At the r2SCAN level, Y4Ir2CuAg (P4/mmm) shows an incompressibility of 106 GPa. According to r2SCAN, CaTeO4 (Pbcn) has an incompressibility of 95 GPa. According to r2SCAN, Tm6CuSb2 (P-62m) has an incompressibility of 68 GPa. According to r2SCAN+rVV10, Lu5Bi3S12 (Pm) has an incompressibility of 63 GPa. At the r2SCAN+rVV10 level, Ba2AgInTe4 (I-42m) shows an incompressibility of 37 GPa. At the r2SCAN+U level, YNiO3 (R-3) shows an incompressibility of 183 GPa. At the r2SCAN+rVV10 level, PbI2 (Cccm) shows an incompressibility of 14 GPa. When PbI2 (CdI2 type, P-3m1) is measured, the bulk modulus is 14.71 GPa (298 K, isothermal, Hill average from single-crystal constants, Brillouin scattering). At the r2SCAN+rVV10 level, CsCdAs (P-6m2) shows an incompressibility of 30 GPa. According to r2SCAN+rVV10, Ca2Sn2SeS3 (I4/mmm) has an incompressibility of 60 GPa. At the r2SCAN level, Tb2Co2I (P63/mmc) shows an incompressibility of 60 GPa. According to r2SCAN, NaY3Sc4Si3Te (P4/nmm) has an incompressibility of 65 GPa. According to r2SCAN, Rb2TiO3 (P-1) has an incompressibility of 31 GPa.